Computed values

At the HSE level, bismuth at the zinc position (Bi(Zn)) in ordered Mg₀.₁₂₅Zn₀.₈₇₅Se (F4̄3m, #216) (ordered compound, not a random alloy, Wyckoff site 4b, 4 × Se at d_avg = 2.47 Å) shows a nearest-neighbour Bi–Se distance, charge state +1 of 2.77 angstrom, a Bi off-site displacement, q = +1 of 0.06 angstrom, a nearest-neighbour Bi–Se distance, charge state 0 of 2.78 angstrom and a Bi off-site displacement, q = 0 of 0.74 angstrom.